DFT results

ordered Sn0.25Si0.75 (space group No. 115), (001) in-plane biaxial strain of +0.75% by PBE -> calculated minimum direct band gap 0.480 eV
HfNbC2 (space group P4/mmm) by PET-OMAD-S (machine-learned potential) -> shear modulus (VRH average) 159.9 GPa, Young's modulus (Voigt–Reuss–Hill average) 396.5 GPa, highest zone-center phonon frequency of the computed cell 603.6 1/cm, mixing enthalpy with respect to Fm-3m HfC and Fm-3m NbC -29.43 meV atom⁻¹, polycrystalline Poisson's ratio ν (Hill average) 0.240, longitudinal sound speed in the polycrystalline material 6.639 km/s